Calculated properties

We ran PET-OMat-S (machine-learned potential) on Mg₂Cd₂TeSe₃ (space group R3m, rhombohedral) and found that its elastic stiffness constant C44 is 12.47 GPa, its Poisson's ratio νH in the Hill approximation is 0.343, its longitudinal wave speed cL in a polycrystal is 3.714 km s⁻¹, its isotropic aggregate VS is 1.817 km s⁻¹ and its θD^el is 195.3 K.